We ran DFT-r2SCAN on Mn at infinite dilution in hexagonal Ti2AlN [P63/mmc, No. 194] (remark: it replaces Al; with a chemical potential of -0.78 eV for the replaced atom) and found that its heat of solution from its element is 0.22 eV.